DFT results

At the r2SCAN+rVV10 level, ilmenite-type TlSbO3 shows a hole self-trapping energy of 0.11 eV and an energy of the self-trapped hole level above the valence band maximum of 0.76 eV.